Computed values

Q: What does DFT-PBEsol give for an indium dopant on a magnesium site in MgSnPAs (space group I212121, orthorhombic) (1 out of 10)?
A: The substitution energy E_sub is 1.30 eV.

Q: What does DFT-r2SCAN give for a lead dopant on a magnesium site in MgZnGaAl2 (space group I4mm, tetragonal) (1 out of 5)?
A: The substitution energy E_sub is 0.74 eV.

Task: estimate the DFT-HSE06 result for a scandium dopant on a calcium site in CaCu3S3 (space group R-3, rhombohedral) (1 out of 8).
Answer: substitution energy E_sub -1.00 eV

Task: estimate the r2SCAN+rVV10 result for P substituting for O in alpha-cristobalite GeO2 (space group P41212) (1 in 16).
Answer: substitution energy E_sub 4.56 eV

Task: estimate the rev-vdW-DF2 result for a tellurium dopant on an iodine site in antimony selenide iodide (SbSeI) (space group P21/c, monoclinic) (1 out of 12).
Answer: substitution energy E_sub 1.67 eV

Task: estimate the vdW-DF2 result for a lead dopant on a ruthenium site in Ba2LaRuO6 (space group R-3, rhombohedral) (1 out of 4) (remark: not the ground state; doubtful: it includes the strain energy of another functional's geometry).
Answer: substitution energy E_sub 2.42 eV

Task: estimate the PET-OMat-S (machine-learned potential) result for Co substituting for Pt (site 1 of 3) in Zr3Pt4 (space group R-3) (1 in 16).
Answer: substitution energy E_sub 1.20 eV

Q: What does rVV10 give for an arsenic dopant on a sulfur site (next to 3 Bi) in Bi3SbS3Te3 (space group Cm, monoclinic) (1 out of 9) (remark: doubtful)?
A: The substitution energy E_sub is 1.19 eV.

Q: What does DFT-PBEsol give for a bismuth dopant on a scandium site in rock-salt scandium monoselenide (space group Fm-3m, cubic) (1 out of 16)?
A: The substitution energy E_sub is 5.23 eV.

Task: estimate the MACE-MPA-0 (machine-learned potential) result for Li substituting for Cr (12-fold site) in Cr23C6 (space group Fm-3m) (1 in 23).
Answer: substitution energy E_sub 1.19 eV

Task: estimate the DFT-HSE06 result for an aluminum dopant on a chromium site (site 2 of 2) in Cu2Cr3TaS8 (space group P2/m, monoclinic) (1 out of 6) (remark: not the ground state; doubtful: it includes the strain energy of another functional's geometry).
Answer: substitution energy E_sub -0.14 eV

Task: estimate the DFT-PBEsol result for a zinc dopant on a palladium site (next to 1 In, 6 Pd and 7 Ti) in Ti2Pd3In (space group P-3m1, trigonal) (1 out of 18).
Answer: substitution energy E_sub 0.40 eV

Q: What does DFT-PBEsol give for a silver dopant on a platinum site in RuPt2Al4 (space group R-3m, rhombohedral) (1 out of 8)?
A: The substitution energy E_sub is 2.09 eV.

Q: What does DFT (LDA) give for Y substituting for Zr in ZrInSb2 (space group Amm2) (1 in 6) (remark: doubtful: it includes the strain energy of another functional's geometry)?
A: The substitution energy E_sub is -0.66 eV.

Task: estimate the DFT-r2SCAN result for a manganese dopant on a rhodium site in ScRh2NiB (space group P4/mmm, tetragonal) (1 out of 12).
Answer: substitution energy E_sub 1.60 eV

Q: What does DFT (LDA) give for Cd substituting for In (site 7 of 7) in In7AsSb6 (space group Cm) (1 in 21) (remark: doubtful: it includes the strain energy of another functional's geometry)?
A: The substitution energy E_sub is 0.58 eV.

Q: What does DFT-PBEsol give for a rhodium dopant on a cobalt site (next to 12 Co) in Co7Al (space group Fm-3m, cubic) (1 out of 28)?
A: The substitution energy E_sub is -0.07 eV.

Task: estimate the mBEEF result for an aluminum dopant on an indium site in ZrIr2In (space group I4/mmm, tetragonal) (1 out of 8) (remark: doubtful: it includes the strain energy of another functional's geometry).
Answer: substitution energy E_sub -1.37 eV

Task: estimate the DFT-PBEsol result for Fe substituting for In (site 1 of 3) in In3BAs2Sb2 (space group P1) (1 in 12).
Answer: substitution energy E_sub 1.28 eV

Q: What does DFT (LDA) give for a bismuth dopant on a tin site in Sr2Rh3Sn (space group R-3m, rhombohedral) (1 out of 4)?
A: The substitution energy E_sub is 0.58 eV.

Q: What does SevenNet-0+D3(BJ) (machine-learned potential) give for a gallium dopant on a zinc site in CaZnO2 (space group P3121, trigonal) (1 out of 9)?
A: The substitution energy E_sub is -0.61 eV.

Q: What does DFT-HSE06 give for Ge substituting for Si in La2AlSi (space group Pmc21) (1 in 8)?
A: The substitution energy E_sub is -0.31 eV.

Q: What does DFT-r2SCAN give for Si substituting for Se (next to 2 Cu and 2 Ge) in orthorhombic Cu2GeSe3 (space group Imm2) (1 in 15)?
A: The substitution energy E_sub is 1.22 eV.

Q: What does DFT-r2SCAN give for a tin dopant on a phosphorus site (site 1 of 3) in Ga4Al2P3As3 (space group Pm, monoclinic) (1 out of 6)?
A: The substitution energy E_sub is 2.56 eV.

Q: What does rev-vdW-DF2 give for N substituting for B in AlB2-type TiB2 (space group P6/mmm) (1 in 16) (remark: doubtful: it includes the strain energy of another functional's geometry)?
A: The substitution energy E_sub is 2.68 eV.

Task: estimate the DFT-r2SCAN result for a chlorine dopant on a selenium site in SrGa2Se2Te2 (space group Cccm, orthorhombic) (1 out of 8).
Answer: substitution energy E_sub 0.23 eV

Q: What does DFT-PBEsol give for an arsenic dopant on a germanium site (6-fold site) in Ni3Ge2 (space group P2/c, monoclinic) (1 out of 12)?
A: The substitution energy E_sub is 0.33 eV.

Task: estimate the DFT-r2SCAN result for Ga substituting for Zn in Cu4ZnAl (space group C2/m) (1 in 6).
Answer: substitution energy E_sub -0.04 eV

Task: estimate the PET-OMat-S (machine-learned potential) result for a hafnium dopant on an yttrium site in YRh2GaSi (space group P4/nmm, tetragonal) (1 out of 8).
Answer: substitution energy E_sub 1.00 eV

Task: estimate the DFT-PBEsol result for a lead dopant on a scandium site (5-fold site) in Sc2Zn2O5 (space group R3m, rhombohedral) (1 out of 8) (remark: doubtful).
Answer: substitution energy E_sub 8.25 eV

Task: estimate the MS0 result for a boron dopant on a carbon site in Hf2CN (space group R3m, rhombohedral) (1 out of 7) (remark: doubtful: it includes the strain energy of another functional's geometry).
Answer: substitution energy E_sub 1.46 eV

Task: estimate the DFT-HSE06 result for an antimony dopant on a tin site in RhSn2 (space group Fm-3m, cubic) (1 out of 16).
Answer: substitution energy E_sub -0.05 eV